Calculated properties

formula, space group, system, observed, functional, remark, result
B4 magnesium monosulfide, -, initial structure: wurtzite, "MgS (cubic, Fm-3m): density = 2.68 g/cm³ (298 K)", DFT-PBEsol, -, mass per unit volume 2.075 g/cm^3; average nearest-neighbor distance 2.445 Å; cell parameter a 4.028 Å; cell parameter along the c axis 6.420 Å; closest interatomic contact involving magnesium 2.445 Å
LiRbSe, F-43m, -, -, DFT (r2SCAN), doubtful, hole conductivity effective mass (directional harmonic mean) 2.564 m0
AlGaBN3, P3m1, under an applied pressure of 2.5 GPa, -, DFT-PBEsol, -, volume strain εV -1.089 %
orthorhombic NiTiSi, -, "(001) biaxial strain, ε = +1%", -, DFT-PBEsol, -, maximum distance from Ni to its first-shell neighbors 2.903 Å; lattice strain perpendicular to the (001) planes -0.676 %
HfW3S8, P-6m2, -, -, GFN1-xTB (tight binding), -, elastic stiffness coefficient c33 76.86 GPa; elastic stiffness coefficient c44 10.12 GPa
Sr2NbTiO6, P4/mmm, -, -, DFT-PBE, -, DOS near EF (about ±0.2 eV) 0.186 states/eV per atom
Cu2NiPd3B, Fd-3m, -, -, DFT-PBE, -, mean atomic volume 12.5 Å3/atom
CrNBr, Cmmm, under an applied pressure of 6 GPa, -, PET-OMat-S (machine-learned potential), -, mean atomic volume 14.2 Å3/atom
Hf2TiKO6, Fm-3m, -, -, MACE-MPA-0 (machine-learned potential), without LO-TO splitting, highest Γ-point phonon frequency 874 cm-1
GaIn2P3, P3m1, -, -, MACE-MPA-0 (machine-learned potential), -, mean atomic volume 24.8 Å3/atom
GeSiS4, I-4, "(001) in-plane biaxial strain of +2%, no out-of-plane cell relaxation", -, DFT-PBEsol, -, hole conductivity effective mass (directional harmonic mean) 1.191 m0; strain-induced change in total energy 2.102 meV/atom; mean in-plane normal stress in the tension-positive convention 0.823 GPa
TaScSe2Te2, P3m1, under uniaxial strain of -2% in the [11-20] direction, -, PBE+D3(BJ), -, "strain-induced change in total energy 2.802 meV/atom; σ (uniaxial, tension positive) -1.595 GPa"